bare (110)-oriented tungsten surface, Nb atom (in Cl2Nb; bonded to 2 Cl, and to 4 W of the surface) of reacted NbCl5 (split into Cl2Nb (on W) and 3 × Cl (on W)), coverage 0.88 × 10¹⁴ cm⁻² by r²SCAN ΔSCF on r²SCAN+rVV10 geometries (remark: not checked against measurements; other products may be lower; less sure for a transition metal in a compound) → core-level Nb 3d5/2 binding-energy shift (relative to Nb bonded to 5 Cl in gaseous NbCl5, after adding the adsorbate-free surface's work function) -6.43 eV, initial-state part of the Nb 3d5/2 shift (relative to Nb bonded to 5 Cl in gaseous NbCl5, after adding the adsorbate-free surface's work function) -3.13 eV, final-state (screening) part of the Nb 3d5/2 shift (relative to Nb bonded to 5 Cl in gaseous NbCl5, after adding the adsorbate-free surface's work function) -3.30 eV
gas-phase abstraction Sc(Me-amd)Cp2 + H → Sc(CH3NC(CH2)NCH3)Cp2 + H2, Me-amd: N,N'-dimethylacetamidinate by ωB97M-V//ωB97X-D3(BJ) (remark: this method missed its lab check on transition metals' reaction enthalpies) → reaction enthalpy at 298 K -26.4 kJ/mol, Gibbs energy of reaction at 100 °C and 1 bar -29.4 kJ/mol, Gibbs energy of reaction at 200 °C and 1 bar -30.8 kJ/mol, Gibbs energy of reaction at 300 °C and 1 bar -32.5 kJ/mol, Gibbs energy of reaction at 400 °C and 1 bar -34.3 kJ/mol